First-principles data

Q: What does PBEsol on HSE06 geometries give for the C–Zr complex (C_Al–Zr_Al) in alpha-Al₂O₃ (charge +1, spin 1/2, about C3 symmetry, nucleus: O with 1 C at 1.39 Å and 3 Al at 1.96 to 2.21 Å, 1.39 Å from the atom with the most spin, mean of 3 alike) (remark: this charge is never the stable one)?
A: The isotropic ¹⁷O hyperfine coupling a is -31.8 MHz, the axial ¹⁷O hyperfine coupling b (A∥ = a + 2b) is -12.3 MHz, the quadrupole coupling eQVzz/h of ¹⁷O is -8.70 MHz and the net spin on the atom (in its Voronoi cell) is 0.070 electrons.

Q: What does PBEsol on HSE06 geometries give for the Fe–Li complex (Fe_Ga–Liᵢ) in monoclinic Ga₂O₃ (charge +1, spin 5/2, on the Ga site with 6 O at a mean 2.00 Å, about C1 symmetry, nucleus: O with 2 Ga at 1.84 Å and 1 Fe at 1.95 Å, 1.95 Å from the atom with the most spin)?
A: The isotropic ¹⁷O hyperfine coupling a is -16.8 MHz, the axial ¹⁷O hyperfine coupling b (A∥ = a + 2b) is -1.38 MHz, the quadrupole coupling eQVzz/h of ¹⁷O is 5.42 MHz and the net spin on the atom (in its Voronoi cell) is 0.153 electrons.

Task: estimate the DD-PBE0 on HSE06 geometries result for Ti on Hf's site next to interstitial O in monoclinic HfO2 in P21/c (charge +1, spin 1/2, about C1 symmetry, nucleus: O with 3 Hf at 2.04 to 2.13 Å and 1 O at 2.33 Å, 2.33 Å from the atom with the most spin).
Answer: isotropic ¹⁷O hyperfine coupling a -20.2 MHz, axial ¹⁷O hyperfine coupling b (A∥ = a + 2b) -14.7 MHz, quadrupole coupling eQVzz/h of ¹⁷O 1.00 MHz and net spin on the atom (in its Voronoi cell) 0.084 electrons

Task: estimate the r²SCAN on HSE06 geometries result for the N–Y complex (N_O–Y_Zr) in ordered Hf₀.₅Zr₀.₅O₂ in #7 (polar orthorhombic phase, Hf and Zr in alternate (001) planes, charge +3, spin 1/2, on the O site with 1 Hf and 2 Zr at a mean 2.11 Å, about C1 symmetry, nucleus: O with 1 N at 1.35 Å, 1 Zr at 2.24 Å, 1 Hf at 2.30 Å and 1 Y at 2.45 Å, 1.35 Å from the atom with the most spin) (remark: in a test radical the isotropic part was over 25% off the all-electron value).
Answer: isotropic ¹⁷O hyperfine coupling a -22.7 MHz and axial ¹⁷O hyperfine coupling b (A∥ = a + 2b) -24.4 MHz

Task: estimate the PBEsol on HSE06 geometries result for Zr-site Tc (Tc_Zr) in monoclinic ZrO₂ (charge 0, spin 3/2, about C1 symmetry, nucleus: O with 1 Tc at 1.97 Å and 2 Zr at 2.09 to 2.11 Å, 1.97 Å from the atom with the most spin).
Answer: isotropic ¹⁷O hyperfine coupling a -0.73 MHz, axial ¹⁷O hyperfine coupling b (A∥ = a + 2b) 2.76 MHz, quadrupole coupling eQVzz/h of ¹⁷O -2.75 MHz and net spin on the atom (in its Voronoi cell) 0.091 electrons